Computed values

According to rev-vdW-DF2, AlH2(N(CH3)2) adsorbed on Al/Sc-terminated Al3Sc(111) has a shortest bond from adsorbate Al to surface Al of 2.72 Å, a shortest bond from adsorbate Al to surface Sc of 2.85 Å, a shortest bond from adsorbate N to surface Al of 2.05 Å, a shortest bond from adsorbate H to surface Sc of 2.03 Å, a Al-N bond length within the adsorbate of 1.96 Å and a C-N bond length within the adsorbate of 1.48 Å.
According to rev-vdW-DF2, Al(C2H5)3 adsorbed on Al-terminated γ-TiAl(110) (remark: some starts fell apart, so it may be short-lived) has a shortest bond from adsorbate Al to surface Al of 2.62 Å, a shortest bond from adsorbate Al to surface Ti of 3.04 Å, a shortest bond from adsorbate C to surface Al of 2.30 Å, a longest Al-C bond length within the adsorbate of 2.18 Å and a longest C-C bond length within the adsorbate of 1.54 Å.
According to rev-vdW-DF2, Al(CH$_3$)$_3$ on Al-terminated Al$_3$Ti(110) (remark: some starts fell apart, so it may be short-lived) has a shortest bond from adsorbate Al to surface Al of 2.61 Å, a shortest bond from adsorbate Al to surface Ti of 2.88 Å, a shortest bond from adsorbate C to surface Al of 2.19 Å and a longest Al-C bond length within the adsorbate of 2.25 Å.
According to rev-vdW-DF2, AlH on Al-terminated RuAl(100) has a shortest bond from adsorbate Al to surface Al of 2.75 Å, a shortest bond from adsorbate H to surface Al of 1.75 Å and a Al-H bond length within the adsorbate of 1.77 Å.
At the rev-vdW-DF2 level, Al(CH3)2I adsorbed on Al-terminated Al3Ta(110) (remark: some starts fell apart, so it may be short-lived) shows a shortest bond from adsorbate Al to surface Al of 2.69 Å, a shortest bond from adsorbate Al to surface Ta of 2.78 Å, a shortest bond from adsorbate C to surface Al of 2.14 Å, a shortest bond from adsorbate I to surface Al of 2.79 Å, a longest Al-C bond length within the adsorbate of 2.32 Å and a Al-I bond length within the adsorbate of 2.80 Å.
At the rev-vdW-DF2 level, Al(N(CH3)2)2(acac) adsorbed on Al-terminated θ-CuAl2(001) (acac: acetylacetonate) shows a shortest bond from adsorbate Al to surface Al of 3.14 Å, a shortest bond from adsorbate C to surface Al of 2.12 Å, a shortest bond from adsorbate O to surface Al of 1.86 Å, a shortest bond from adsorbate N to surface Al of 2.06 Å, a longest C-C bond length within the adsorbate of 1.53 Å and a longest Al-O bond length within the adsorbate of 1.81 Å.
At the rev-vdW-DF2 level, AlH3(N(CH3)3) adsorbed on Ru(0001) precovered with 13.8 Al per nm² (1.02 nm² cell) (remark: an adsorbed state may be short-lived) shows a shortest bond from adsorbate Al to surface Al of 2.58 Å, a shortest bond from adsorbate H to surface Al of 1.68 Å, a Al-N bond length within the adsorbate of 2.07 Å, a longest C-N bond length within the adsorbate of 1.49 Å and a longest Al-H bond length within the adsorbate of 1.98 Å.
At the rev-vdW-DF2 level, Al(N(CH3)2)3Cl adsorbed on Al/Co-terminated CoAl(110) shows a shortest bond from adsorbate Al to surface Al of 2.94 Å, a shortest bond from adsorbate N to surface Al of 2.10 Å, a shortest bond from adsorbate N to surface Co of 2.12 Å, a longest Al-N bond length within the adsorbate of 1.93 Å, a C-N bond length within the adsorbate of 1.49 Å and a Al-Cl bond length within the adsorbate of 2.18 Å.